First-principles data

At the DFT (PBEsol) level, Hf2Zr2Al3 (space group P6/mmm) shows a bulk modulus B$_0$ of 116 GPa.
At the DFT (r2SCAN) level, Pd3PtTe4 (space group C2/m) shows a N(E) within ~0.4 eV of E$_F$ of 0.504 states/eV per atom, a VRH shear modulus G of 18.27 GPa, a VRH-averaged elastic modulus E of 51.91 GPa, a Γ-point frequency of the computational cell's topmost phonon branch of 163.3 cm⁻¹, an enthalpy of mixing ΔH$_{mix}$ from the P63/mmc end members PdTe and PtTe of -8.575 meV atom⁻¹ and a ν$_H$ of 0.420.
According to DFT (PBEsol), TiNbVW (space group F-43m) (+1.5% biaxial strain in the (001) plane) has a softest optical mode frequency at q = 0 (negative if unstable) of 157.9 cm⁻¹.
At the evGW0@PBEsol level, calcium hexafluoroplumbate(IV) (space group Fm-3m) (at 6 GPa) shows a theoretical E$_g$^dir of 8.338 eV.
According to DFT (PBEsol), CaPdAg (space group Imma) (on the lattice of CaPdCu) has an electrical resistivity at 300 K of 7 μΩ·cm.
At the r2SCAN+SOC level, Pt$_3$Ag$_2$Cu (space group P-3m1) (remark: doubtful: it includes the strain energy of another functional's geometry) shows an E$_{form}$ of -0.1 eV per atom.
At the AM05 level, aluminium orthophosphate (space group P2/c) shows a theoretical E$_g$^dir of 5.333 eV.
According to PET-OMat-S (machine-learned potential), Pt$_5$SnP (space group P4/mmm) has an E$_{form}$ of -0.4 eV per atom.
As measured, GeTe (R3m) has an optical gap of 0.5 eV. According to hybrid DFT (HSE06), germanium(II) telluride (space group P3m1) has a theoretical energy band gap of 0.0 eV.
At the MACE-MPA-0 (machine-learned potential) level, CdPb$_3$Se$_3$Te (space group R3m) shows a softest optical mode frequency at q = 0 (negative if unstable) of 28.28 cm⁻¹.
According to MS-B86bl, RhAsTe (space group P2$_1$3) has an E$_{form}$ of -0.6 eV per atom.
At the DFT (r2SCAN) level, ordered Ba$_{0.75}$Ca$_{0.25}$Te (space group Cmmm) (+2% biaxial strain in the (001) plane, other dimensions held) shows an average nearest-neighbor distance ⟨d$_{NN}$⟩ of 3.441 angstrom, a d$_{min}$(Ca–first shell) of 3.373 angstrom and a d$_{max}$ from Ca to its first coordination shell of 3.412 angstrom.
At the hybrid DFT (HSE06) level, LaCuAs (space group P6$_3$/mmc) shows a softest optical mode frequency at q = 0 (negative if unstable) of 94.88 cm⁻¹.
At the M05-2X level, InGa$_3$Al$_2$P$_6$ (space group P3m1) shows a theoretical energy band gap of 3.9 eV.
According to WC, Be$_3$ZnSe$_3$Te (space group Pm) has an average electron effective mass of 0.40 m0.
At the DFT (r2SCAN) level, VWP$_2$ (space group P-3m1) shows a N(E) within ~0.4 eV of E$_F$ of 0.417 states/eV per atom.
According to hybrid DFT (HSE06), Sr$_2$RuGa (space group R3m) has an E$_{form}$ of -0.2 eV per atom.
According to DFT (r2SCAN), Hg3ZnSeS2Te (space group Cm) has a density of 7.129 g cm⁻³, an average nearest-neighbor distance ⟨d$_{NN}$⟩ of 2.484 angstrom, an a of 8.595 angstrom, a cell length b of 8.462 angstrom, a c of 6.008 angstrom and a conventional unit cell angle β of 90.94 deg.
According to DFT (PBEsol), MgSnAs2 (space group Pna21) (remark: doubtful) has an ε(0) of 14.
At the vdW-DF-cx level, Y$_3$RuZn$_2$ (space group P4/mmm) shows a N(E) within ~0.2 eV of E$_F$ of 0.808 states/eV per atom.
According to hybrid DFT (HSE06), ordered Ba$_{0.5}$Sr$_{0.5}$Ca$_2$P$_2$ (space group C2/m) has a volume of 30 Å3/atom.
Experimentally, unstrained Ag (Fm-3m) has a resistivity of 1.6 μΩ cm (bulk). According to DFT (PBEsol), Ag (space group Fm-3m) (-1% uniaxial strain along [110]) has an electrical resistivity at 300 K of 2 μΩ·cm.
According to HSE06+D3(BJ), AsS$_2$ (space group C2/m) has a volume of 21 Å3/atom.
At the HISS+SOC level, MgY$_3$C (space group Pm-3m) (+3% uniaxial strain along [110]) shows a theoretical energy band gap of 0.0 eV.